DFT results

## gaseous SH⁺, cation of: sulfanyl radical
ωB97M-V//ωB97X-D3(BJ) results
ground-state multiplicity: 3

## gaseous Ru(CH3C(CH2)CHC(CH2)CH2)(dmpd), dmpd: 2,4-dimethylpentadienyl
ωB97M-V//ωB97X-D3(BJ) results
ground-state multiplicity: 2

## gaseous MoCl(PMe3)2⁻, anion of: chlorobis(trimethylphosphine)molybdenum
ωB97M-V//ωB97X-D3(BJ) results
ground-state multiplicity: 3

## gaseous Co(triaz)3, triaz: 1,3-diisopropyltriazenido
ωB97M-V//PBE0-D3(BJ) results
spin multiplicity of the ground state: 1

## gaseous Zr(SH)⁺, cation of: (sulfanyl)zirconium
ωB97M-V//ωB97X-D3(BJ) results
ground-state multiplicity: 3

## gaseous P(OMe), name: methoxophosphorus
ωB97M-V//ωB97X-D3(BJ) results
ground-state multiplicity: 3

## gaseous TaClBr⁺, cation of: bromochlorotantalum
ωB97M-V//ωB97X-D3(BJ) results
ground-state multiplicity: 3

## gaseous Mo(acac)2⁻, rearranged, anion of: bis(acetylacetonato)molybdenum
ωB97M-V//ωB97X-D3(BJ) results
remark: a ground state's spin is unsure
ground-state multiplicity: 4

## gaseous Mo(SiH3)Br3
ωB97M-V//ωB97X-D3(BJ) results
ground-state multiplicity: 3

## gaseous NiO(CO)3
ωB97M-V//ωB97X-D3(BJ) results
remark: a species has a lower, rearranged form
ground-state multiplicity: 3

## gaseous RuF(CO)3⁺, cation of: tricarbonylfluororuthenium
ωB97M-V//ωB97X-D3(BJ) results
ground-state multiplicity: 1

## gaseous PdF3⁻, anion of: palladium trifluoride
ωB97M-V//ωB97X-D3(BJ) results
ground-state multiplicity: 1

## gaseous NHSiMe3⁺, rearranged, cation of: trimethylsilylaminyl radical
ωB97M-V//ωB97X-D3(BJ) results
ground-state multiplicity: 1

## gaseous GeCl
ωB97M-V//ωB97X-D3(BJ) results
ground-state multiplicity: 2

## gaseous AlCp, name: (cyclopentadienyl)aluminium
ωB97M-V//ωB97X-D3(BJ) results
ground-state multiplicity: 1

## gaseous MoBr3Cl
ωB97M-V//ωB97X-D3(BJ) results
ground-state multiplicity: 3

## gaseous Ga(tBu)2⁻, anion of: bis(tert-butyl)gallium
ωB97M-V//ωB97X-D3(BJ) results
ground-state multiplicity: 1

## gaseous Zn(acac)⁺, cation of: (acetylacetonato)zinc
ωB97M-V//ωB97X-D3(BJ) results
ground-state multiplicity: 1

## gaseous Si(OH)⁻, anion of: hydroxosilicon
ωB97M-V//ωB97X-D3(BJ) results
ground-state multiplicity: 3

## gaseous ReH⁺, cation of: rhenium monohydride
ωB97M-V//ωB97X-D3(BJ) results
ground-state multiplicity: 6

## gaseous Hf(SH)3⁻, rearranged, anion of: tris(sulfanyl)hafnium
ωB97M-V//ωB97X-D3(BJ) results
ground-state multiplicity: 1

## gaseous MoCl3(OH)2
ωB97M-V//PBE0-D3(BJ) results
spin multiplicity of the ground state: 2

## gaseous YCp⁻, anion of: (cyclopentadienyl)yttrium
ωB97M-V//ωB97X-D3(BJ) results
ground-state multiplicity: 2

## gaseous Ru(vtms)(CO)4, vtms: vinyltrimethylsilane
ωB97M-V//PBE0-D3(BJ) results
spin multiplicity of the ground state: 1